{"compound": "Ti6LiZn2Sn3", "space_group": "C2/m", "method": "HSE06", "density of electronic states g(E) within roughly 0.4 eV on either side of the Fermi level [states/eV per atom]": 0.569, "maximum zone-centre phonon frequency ω_max of the modelled cell [cm-1]": 431.7, "mixing energy relative to Ti2ZnSn and Ti2LiSn in the P4/mmm structure [meV per atom]": -6.818}